IrB (iridium monoboride) [P-6m2] was studied in r²SCAN, where its light transmittance τv of a 10 nm layer equals 26 %. Within r²SCAN+rVV10, Cl18Nb6Sc [R-3] is found to have a calculated minimum direct band gap of 0.31 eV. CrNi2Pt9 [P4/mmm] was studied in r²SCAN + SOC, where its orbital moment per Ni atom (M ∥ c) equals 0.017 μB, its Cr orbital moment for magnetization along [110] equals 0.108 μB and its Ni orbital moment for magnetization along [110] equals 0.014 μB. Within r²SCAN with HSE06 band edges, silicon on the magnesium site in ilmenite-type magnesium metasilicate is found to have an emission FWHM at 300 K for hole capture in charge state +1 of 1.02 eV. Within r²SCAN, a-Fe–Mo–B (68 at.% Fe, 10 at.% Mo and 22 at.% B) (remark: a learned potential made the glass; the density missed its lab check) is found to have a mean coordination by solid-angle shells of 12.145 and a mean bond length by solid-angle shells of 2.492 Å. Mobile holes (h⁺) in Ag3SbSe4 [I-42m] was studied in HSE06 + SOC, where its maximum S²σ/τ at 300 K equals 10 ×10¹⁰ W/(m K² s), its maximum S²σ/τ at 600 K equals 36 ×10¹⁰ W/(m K² s) and its maximum S²σ/τ at 900 K equals 61 ×10¹⁰ W/(m K² s). LaS3Sc [Pnma] was studied in r²SCAN + SOC, where its undoped b-axis Seebeck coefficient at 900 K equals 514 uV/K and its Sc (undoped, 900 K) equals 316 uV/K. MoPd4Pt4 [I4/mmm] was studied in r²SCAN, where its Pt-site Vzz equals 11.2 ×10²¹ V/m² and its Pt-site field-gradient asymmetry parameter equals 0.16. Fe3Pt2Rh [P4/mmm] was studied in r²SCAN, where its Pt-site Vzz equals 4.38 ×10²¹ V/m² and its Pt-site field-gradient asymmetry parameter equals 0.00. Within r²SCAN with HSE06 band edges, substitutional chromium on the tantalum site in Sr2GaTaO6 (strontium gallium tantalate) [I4/m] (in the growth regime where the defect forms most readily) is found to have a formation energy for EF in the middle of the band gap of 0.00 eV. AuLa3O6 [P2/m] (calculated at 300 K) was studied in r²SCAN, where its Λ_median of heat-carrying phonons equals 6.2 nm, its median group speed of heat-conducting phonon modes equals 2.5 km/s and its median phonon lifetime (heat-carrying modes) equals 2.7 ps. Within r²SCAN with HSE06 band edges, substitutional chlorine on the oxygen site in BaMgO2 [Cmcm] (4c site at fractional coordinates (0, 0.69, 0.25), growth optimized for forming this defect) (remark: further charges may be stable) is found to have a formation energy for EF in the middle of the band gap of 0.16 eV. GeSb2Se4 [R-3m] was studied in HSE06 + SOC, where its Seebeck coefficient S of the undoped material at 600 K equals -4 uV/K and its Seebeck coefficient S of the undoped material at 900 K equals 18 uV/K. An oxygen interstitial in tetragonal scheelite bismuth vanadium tetraoxide (in the growth regime where the defect forms most readily) was studied in r²SCAN with HSE06 band edges, where its charge-state +2 formation energy (EF at the VB maximum) equals 1.01 eV and its charge-state -1 formation energy (EF at the VB maximum) equals 4.70 eV. Pd6AuSn [P4/mmm] was studied in r²SCAN, where its Au-site Vzz equals 2.40 ×10²¹ V/m², its Au-site field-gradient asymmetry parameter equals 0.00, its absolute value of the nuclear quadrupole coupling constant of gold equals 31.7 MHz and its highest nuclear quadrupole resonance frequency of gold equals 15.8 MHz. Mo2IrB2 [P4/mbm] was studied in r²SCAN, where its Ir-site Vzz equals 5.09 ×10²¹ V/m² and its Ir-site field-gradient asymmetry parameter equals 0.00. IrMg8Ni2 [C2/m] was studied in r²SCAN, where its absolute value of the nuclear quadrupole coupling constant of iridium equals 161 MHz and its highest nuclear quadrupole resonance frequency of iridium equals 83.5 MHz. Ag6ReBr12 [R-3] was studied in r²SCAN, where its T_Curie equals 140 K, its magnetic transition temperature (MFA) equals 186 K, its Weiss temperature θW equals 186 K and its magnon band width equals 124 meV. Ba4BiOSb [I4mm] was studied in HSE06 + SOC, where its undoped a-axis Seebeck coefficient at 300 K equals 43 uV/K and its Sc (undoped, 300 K) equals -562 uV/K. Nb6FeIn [Pm-3] was studied in r²SCAN, where its Neel temperature equals 232 K and its magnetic transition temperature (MFA) equals 343 K. The 193Ir Mössbauer spectrum of Zr2Ir2Zn [Immm] was studied in r²SCAN, where its quadrupolar splitting for Ir equals 4.98 mm/s, its Ir-site Vzz equals 29.0 ×10²¹ V/m² and its Ir-site field-gradient asymmetry parameter equals 0.86. Ba2CmTiO6 [Fm-3m] was studied in HSE, where its calculated band gap Eg equals 0.50 eV. Within r²SCAN + SOC, NiPt3 [Pmmm] is found to have a m_orb(Ni) for M ∥ b of 0.018 μB and an orbital moment per Ni atom (M ∥ c) of 0.017 μB. Within HSE06 + SOC, the interface of InAlN (In content 31.25%) with AlGaN (Al content 37.5%) grown on GaN(0001) (remark: this method failed a lab check: barrier for holes) is found to have a valence band offset Ev(In0.3125Al0.6875N) − Ev(Al0.375Ga0.625N) of 0.061 eV.